{"formula": "Ge dangling bond (backed by two Ge and one Si) with N in place of the Ge near the interface of SiO2 on relaxed Si0.25Ge0.75(001)", "case": "0.5 Å deep in Si0.25Ge0.75, measured from interface 2", "xc": "HSE06", "remark": "one site in one model; not checked against measurements", "passivation reaction energy (negative if exothermic) exchanging atoms with N2 molecules and Ge (Fermi level at mid-gap of Si0.25Ge0.75) [eV]": 0.64}